Simulation summary

Q: What does PBEsol give for a neutral Sn vacancy in Mg2TiSnO6 (space group R3) (40-atom cell) (remark: doubtful)?
A: The total spin moment per cell is 4 Bohr magnetons and the maximum atom-resolved spin moment is 0.533 Bohr magnetons.

Task: estimate the LDA result for an antimony-on-tin substitution in cubic Ba2 O6 Sn1 Zr1 (space group Fm-3m) (1 in 4) (remark: doubtful).
Answer: total spin moment per cell 0.406 Bohr magnetons and maximum atom-resolved spin moment 0.114 Bohr magnetons

Task: estimate the HSE03 result for an arsenic-on-germanium substitution (next to 4 Si) in trigonal ordered Sn0.25Si0.25Ge0.5 (space group P3m1) (1 in 16) (remark: doubtful).
Answer: total spin moment per cell 0.001 Bohr magnetons and maximum atom-resolved spin moment 0.029 Bohr magnetons

Task: estimate the PBE result for a neutral tantalum monovacancy in rhombohedral ordered LiTa0.5Nb0.5O3 (space group R3) (40-atom cell).
Answer: total spin moment per cell 5 Bohr magnetons and maximum atom-resolved spin moment 1.000 Bohr magnetons

Task: estimate the PBEsol+U result for a neutral manganese monovacancy in monoclinic Ba2 Mn1 O3 (space group C2/c) (24-atom cell) (remark: not the ground state).
Answer: total spin moment per cell 13 Bohr magnetons and maximum atom-resolved spin moment 4.382 Bohr magnetons

Q: What does PBE+U give for a manganese-on-lithium substitution in rhombohedral Li1 O6 Sb1 Sr3 (space group R-3c) (1 in 4) (remark: doubtful: the moment doesn't fit the electron count, so bands are partly filled on this k-mesh)?
A: The total spin moment per cell is 4.89 Bohr magnetons and the maximum atom-resolved spin moment is 4.613 Bohr magnetons.

Task: estimate the PBE result for a manganese-on-zinc substitution in trigonal Cd1 Mg1 O3 Zn1 (space group P3m1) (1 in 4).
Answer: total spin moment per cell 4.959 Bohr magnetons and maximum atom-resolved spin moment 4.372 Bohr magnetons

Task: estimate the PBEsol result for a neutral barium monovacancy (6-fold site) in rhombohedral Ba3 Mo1 O8 Ti1 (space group R3m) (26-atom cell).
Answer: total spin moment per cell 2 Bohr magnetons and maximum atom-resolved spin moment 0.478 Bohr magnetons

Task: estimate the PBE result for a neutral W interstitial in W4S5Se3 (space group P3m1) (36-atom cell).
Answer: total spin moment per cell 0.000 Bohr magnetons and maximum atom-resolved spin moment 0.000 Bohr magnetons

Q: What does PBEsol give for Ba substituting for Na (site 1 of 2) in Na3PaF8 (space group I4/mmm) (1 in 6)?
A: The total spin moment per cell is 1 Bohr magnetons and the maximum atom-resolved spin moment is 0.445 Bohr magnetons.

Task: estimate the PBE+D3(BJ) result for a sulfur-on-nitrogen substitution (site 2 of 2) in beta-Si3N4 (1 in 16) (remark: doubtful).
Answer: total spin moment per cell 0.161 Bohr magnetons and maximum atom-resolved spin moment 0.011 Bohr magnetons

Task: estimate the PBEsol result for a neutral aluminum-on-arsenic antisite defect in tetragonal ordered AlAs0.5P0.5 (space group P-4m2) (32-atom cell) (remark: doubtful: the moment doesn't fit the electron count, so bands are partly filled on this k-mesh).
Answer: total spin moment per cell 1.689 Bohr magnetons and maximum atom-resolved spin moment 0.139 Bohr magnetons

Q: What does PBEsol give for a neutral zinc monovacancy (site 3 of 4) in monoclinic ordered Mg0.2Zn0.8O (space group Cm) (30-atom cell)?
A: The total spin moment per cell is 1.903 Bohr magnetons and the maximum atom-resolved spin moment is 0.223 Bohr magnetons.

Q: What does PBEsol give for a neutral zinc monovacancy in monoclinic O3 Si1 Zn1 (space group C2/m) (30-atom cell) (remark: doubtful: the moment doesn't fit the electron count, so bands are partly filled on this k-mesh)?
A: The total spin moment per cell is 1.382 Bohr magnetons and the maximum atom-resolved spin moment is 0.157 Bohr magnetons.

Task: estimate the PBE result for Al substituting for Si in GeSi2O6 (space group C2) (1 in 8).
Answer: total spin moment per cell 1 Bohr magnetons and maximum atom-resolved spin moment 0.160 Bohr magnetons

Q: What does SCAN give for Y substituting for Zr (site 1 of 2) in HfZr3O8 (space group I-42m) (1 in 6)?
A: The total spin moment per cell is 1 Bohr magnetons and the maximum atom-resolved spin moment is 0.116 Bohr magnetons.

Task: estimate the PBE result for a neutral silicon monovacancy (site 1 of 9) in monoclinic ordered Ge0.25Si0.75 (space group Cm) (36-atom cell) (remark: doubtful).
Answer: total spin moment per cell 0.445 Bohr magnetons and maximum atom-resolved spin moment 0.102 Bohr magnetons

Q: What does PBEsol give for a neutral nitrogen monovacancy (site 3 of 8) in monoclinic ordered Ga0.125Al0.875N (space group Pm) (32-atom cell) (remark: doubtful)?
A: The total spin moment per cell is 0.416 Bohr magnetons and the maximum atom-resolved spin moment is 0.019 Bohr magnetons.

Q: What does r2SCAN give for Li substituting for C in a sheet of C (1.39% Li) (remark: doubtful: the moment doesn't fit the electron count, so bands are partly filled on this k-mesh)?
A: The total spin moment per cell is 2 Bohr magnetons and the maximum atom-resolved spin moment is 0.239 Bohr magnetons.

Q: What does AM05 give for a carbon-on-nitrogen substitution (next to 3 Si) in rhombohedral ordered Ge1.5Si1.5N4 (space group R3) (1 in 16)?
A: The total spin moment per cell is 1 Bohr magnetons and the maximum atom-resolved spin moment is 0.365 Bohr magnetons.

Q: What does PBE give for a lead-on-indium substitution (site 2 of 2) in monoclinic Al1 Ga1 In1 N3 (space group Cm) (1 in 6)?
A: The total spin moment per cell is 0.924 Bohr magnetons and the maximum atom-resolved spin moment is 0.162 Bohr magnetons.

Q: What does PBEsol give for a neutral nitrogen monovacancy in w-BN (48-atom cell)?
A: The total spin moment per cell is 1 Bohr magnetons and the maximum atom-resolved spin moment is 0.339 Bohr magnetons.

Task: estimate the HSE03 result for a neutral O vacancy (site 4 of 8) in Ba4FeNiO8 (space group Pc) (28-atom cell).
Answer: total spin moment per cell 14 Bohr magnetons and maximum atom-resolved spin moment 2.958 Bohr magnetons

Q: What does revPBE give for an iridium-on-platinum substitution in LT-TiPtGe (1 in 8) (remark: doubtful)?
A: The total spin moment per cell is 0.371 Bohr magnetons and the maximum atom-resolved spin moment is 0.041 Bohr magnetons.

Q: What does PBE give for a cadmium-on-antimony substitution (site 1 of 2) in a sheet of Ge1 Sb2 Te4 (1 in 8) (remark: doubtful)?
A: The total spin moment per cell is 1 Bohr magnetons.

Task: estimate the PBE+D3 result for a carbon-on-nitrogen substitution in alpha-Li3N (under +1% of biaxial strain in the (0001) plane, 1 in 8).
Answer: total spin moment per cell 1 Bohr magnetons and maximum atom-resolved spin moment 0.403 Bohr magnetons

Q: What does PBEsol give for a molybdenum-on-bismuth substitution in rhombohedral Bi1 F6 Li1 (space group R-3) (1 in 4) (remark: doubtful: the moment doesn't fit the electron count, so bands are partly filled on this k-mesh)?
A: The total spin moment per cell is 0.877 Bohr magnetons and the maximum atom-resolved spin moment is 0.200 Bohr magnetons.

Q: What does PBEsol give for a neutral arsenic monovacancy in trigonal As1 Ga6 P5 (space group P3m1) (48-atom cell) (remark: doubtful: the moment doesn't fit the electron count, so bands are partly filled on this k-mesh)?
A: The total spin moment per cell is 0.556 Bohr magnetons and the maximum atom-resolved spin moment is 0.034 Bohr magnetons.

Q: What does PBE+D3 give for a neutral cadmium monovacancy in fluorite CdF2 (24-atom cell)?
A: The total spin moment per cell is 2 Bohr magnetons and the maximum atom-resolved spin moment is 0.116 Bohr magnetons.

Task: estimate the vdW-DF-cx result for the neutral bromine self-interstitial in rhombohedral Br1 K1 O3 (space group R3m) (45-atom cell).
Answer: total spin moment per cell 1 Bohr magnetons and maximum atom-resolved spin moment 0.547 Bohr magnetons

Task: estimate the LDA result for a nitrogen-on-oxygen substitution in LiNbO3-type LiTaO3 (16.7% N).
Answer: total spin moment per cell 1 Bohr magnetons and maximum atom-resolved spin moment 0.273 Bohr magnetons

Q: What does PBEsol give for Ge substituting for P (next to 2 Al and 2 In) in InGaAlP3 (space group Imm2) (1 in 15) (remark: doubtful)?
A: The total spin moment per cell is 0.426 Bohr magnetons and the maximum atom-resolved spin moment is 0.047 Bohr magnetons.